Calculated properties

formula, case, theory, remark, result
NH₃ on Rh(211) with 1.7 preadsorbed MeCp ligands per nm², periodic surface cell of 1.78 square nanometres, RPBE//rev-vdW-DF2, the same calculation in rev-vdW-DF2 missed its lab check on clean surfaces; the layer has a lower arrangement that the search missed, adsorption energy (negative if bound) -0.54 eV
CH₃(ads) on Ru(0001) with an initial acetylacetonate coverage of 2.5 per nm², "1.59 nm² cell, acac: acetylacetonate", optB88-vdW//rev-vdW-DF2, the same calculation in rev-vdW-DF2 missed its lab check on clean surfaces, adsorption energy (negative if bound) -2.30 eV
"CF₂ on an initially clean, non-crystalline HfO₂ surface", "intact molecule, surface coverage 0.84 nm^-2", r2SCAN+rVV10, "not checked against measurements; one small patch, and a learned potential made the glass; at best metastable, as a reacted form is lower in r2SCAN+rVV10", adsorption energy (negative if bound) -2.27 eV
"SiHMe3 adsorbed on Ge(100)-(2×1), with one OH and one H on each dimer, and every OH on the same side of the row", "coverage 0.78 per nm², intact", HSE06-D3//r2SCAN+rVV10, "not checked against measurements; at best metastable, as a reacted form is lower in r2SCAN+rVV10", adsorption energy (negative if bound) -0.44 eV
Co(iPr-amd)2 adsorbed on Co/Si-terminated CoSi(100) precovered with 1.9 N(CH3)2 per nm², "1.56 nm² cell, iPr-amd: N,N'-diisopropylacetamidinate", RPBE//rev-vdW-DF2, "the same calculation in rev-vdW-DF2 missed its lab check on clean surfaces; close to its periodic image, so may depend on the cell's size; may be bound too weakly, as this method favours another spin", adsorption energy (negative if bound) 2.26 eV; change in adsorption energy from the clean surface (positive if weaker) 2.51 eV
hexafluorobutadiene adsorbed on bare β-Si3N4(0001), "intact molecule, surface coverage 0.67 nm^-2", RPBE-D3//r2SCAN+rVV10, "not checked against measurements; the surface is metastable, as it has a lower form; at best metastable, as a reacted form is lower in r2SCAN+rVV10", adsorption energy (negative if bound) -2.18 eV
CH₃C(CH₂)CH₃ adsorbed on the Si-terminated Mo₃Si(110) surface precovered with 14.8 Si atoms/nm², periodic surface cell of 1.35 square nanometres, optB88-vdW//rev-vdW-DF2, "the same calculation in rev-vdW-DF2 missed its lab check on clean surfaces; the surface itself rearranges; the layer rearranges into a higher form than its reference, and a lower one may exist; an adsorbed state may be short-lived; the layer has a lower arrangement that the search missed", adsorption energy (negative if bound) -1.85 eV
Al(N(CH3)2)2I adsorbed on Al/Cu-terminated θ-CuAl2(101), -, r2SCAN+rVV10//rev-vdW-DF2, the same calculation in rev-vdW-DF2 missed its lab check, "adsorption energy (negative if bound) -2.84 eV; formation energy (against Al(s), CH4(g), NH3(g), HI(g) and H2(g)) -0.09 eV"
O₃ adsorbed on fluorinated α-Al₂O₃(0001) with 5.1 terminal F and 5.1 bridging F per nm², "intact molecule, surface coverage 0.73 nm^-2", ωB97M-V//r2SCAN+rVV10, not checked against measurements, adsorption energy (negative if bound) -0.60 eV
Ni(dmap)2 adsorbed on Al/Ni-terminated NiAl(110) precovered with 21.9 Ni per nm², "1.64 nm² cell, dmap: 1-dimethylamino-2-propoxide", rev-vdW-DF2, this method missed its lab check on clean surfaces, adsorption energy (negative if bound) -2.77 eV
Co(CH₂CHCH₂)(CO)₃ adsorbed on the Si-terminated CoSi₂(111) surface precovered with 16.1 Si atoms/nm², periodic surface cell of 1.49 square nanometres, optB88-vdW//rev-vdW-DF2, the same calculation in rev-vdW-DF2 missed its lab check on clean surfaces, adsorption energy (negative if bound) -1.05 eV
Si₂H₆ adsorbed on Si-terminated tetragonal MoSi₂(112) precovered with 1.8 C₆H₆ per nm², periodic surface cell of 1.65 square nanometres, RPBE//rev-vdW-DF2, the same calculation in rev-vdW-DF2 missed its lab check on clean surfaces, adsorption energy (negative if bound) 0.28 eV
ZrCl4 adsorbed on bare RuO2(110), "coverage 0.85 per nm², intact", rev-vdW-DF2, "the same calculation in r2SCAN+rVV10 missed its lab check; partly dissociated, with a bond stretched by over 18%", adsorption energy (negative if bound) -3.17 eV
CH4 adsorbed on Si-terminated MnP-type RhSi(011) (axes b < a < c) precovered with 8.8 CH3 per nm², periodic surface cell of 1.58 square nanometres, rev-vdW-DF2, this method missed its lab check on clean surfaces; the layer rearranges into a lower form than its reference; the search may have missed a lower arrangement of the layer, adsorption energy (negative if bound) -0.13 eV; change in adsorption energy from the clean surface (positive if weaker) 0.02 eV
Al/Ru-terminated RuAl(110) with adsorbed AlHCl₂, -, r2SCAN+rVV10//rev-vdW-DF2, "the same calculation in rev-vdW-DF2 missed its lab check; some starts fell apart, so it may be short-lived; the slab's lower magnetic state isn't used", "adsorption energy (negative if bound) -3.31 eV; formation energy (against Al(s), HCl(g) and H2(g)) -4.98 eV"
SiHCl₃ on Ni/Si-terminated NiSi(111) with 2.6 preadsorbed PF₃ per nm², periodic surface cell of 1.16 square nanometres, RPBE//rev-vdW-DF2, the same calculation in rev-vdW-DF2 missed its lab check on clean surfaces, adsorption energy (negative if bound) 0.27 eV; change in adsorption energy from the clean surface (positive if weaker) 0.06 eV
CH₂ on trimethylsilylated α-cristobalite SiO₂(101) (2.4 OSiMe3 and 2.4 OH per nm²), "intact molecule, surface coverage 0.61 nm^-2", RPBE-D3//r2SCAN+rVV10, "not checked against measurements; distant slab atoms move, so it may depend on the cell's size; one of several forms of this termination; at best metastable, as a reacted form is lower in r2SCAN+rVV10", adsorption energy (negative if bound) -0.21 eV
MoH2Cp2 adsorbed on Mo(321) precovered with 10.8 H per nm², periodic surface cell of 1.67 square nanometres, optB88-vdW//rev-vdW-DF2, "the same calculation in rev-vdW-DF2 missed its lab check on clean surfaces; an adsorbate's ring lies on the surface, and has nearly left its metal", adsorption energy (negative if bound) -2.66 eV
"N₂ adsorbate on Ni₂Al₃(101̄1), Al-terminated", -, rev-vdW-DF2, this method missed its lab check, adsorption energy (negative if bound) -1.24 eV; formation energy (against NH3(g) and H2(g)) 0.44 eV
CO* on bixbyite Y₂O₃(111) fluorinated to 9.3 F per nm², "intact molecule, surface coverage 0.52 nm^-2", HSE06-D3//r2SCAN+rVV10, not checked against measurements; one of several forms of this termination, adsorption energy (negative if bound) -0.37 eV
"SiH₄(ads) on NbSi₂(101̄2) (Si-term., 7.8 CH₃/nm² preadsorbed)", periodic surface cell of 1.53 square nanometres, optB88-vdW//rev-vdW-DF2, "the same calculation in rev-vdW-DF2 missed its lab check on clean surfaces; the surface itself rearranges; the layer rearranges into a higher form than its reference, and a lower one may exist; may include a further rebuilding of the surface", adsorption energy (negative if bound) -0.05 eV
MoCl₅ adsorbate on a clean GaN(101̄0) substrate, "intact molecule, surface coverage 1.01 nm^-2", RPBE-D3//r2SCAN+rVV10, "not checked against measurements; partly dissociated, with a bond stretched by over 18%; at best metastable, as a reacted form is lower in r2SCAN+rVV10", adsorption energy (negative if bound) -3.84 eV
"aniline adsorbed on AlN(0001), with OH on three in four of the top Al atoms and H2O on the rest", "intact molecule, surface coverage 1.00 nm^-2", r2SCAN+rVV10, "not checked against measurements; the slab has an unscreened polarization field; the surface is metastable, as it has a lower form", adsorption energy (negative if bound) -0.71 eV
SiH2(NHtBu)2 adsorbed on a free monolayer of WSe2, "intact molecule, surface coverage 0.66 nm^-2", RPBE-D3//r2SCAN+rVV10, not checked against measurements, adsorption energy (negative if bound) -0.77 eV